DFT results

[PBE0-D3(BJ)] gas-phase reaction Ti(NHMe)(NMe2)3 → Ti(NMe2)3 + NHMe: Ti-N internuclear distance to the outgoing ligand in the undissociated reactant = 1.913 angstrom, Wiberg-Mayer bond order to the leaving group (total) = 0.94, relaxed force constant of the breaking bond = 289 N/m, q_Bader(leaving ligand) in the reactant = -0.56 e, ΔE_elec for dissociation into unrelaxed fragments = 380 kJ/mol
[PBE0-D3(BJ)] gas-phase reaction Ti(NHtBu)(NMe2)3 → Ti(NMe2)3 + NHtBu: Ti-N internuclear distance to the outgoing ligand in the undissociated reactant = 1.903 angstrom, Wiberg-Mayer bond order to the leaving group (total) = 1.00, relaxed force constant of the breaking bond = 294 N/m, q_Bader(leaving ligand) in the reactant = -0.53 e, ΔE_elec for dissociation into unrelaxed fragments = 385 kJ/mol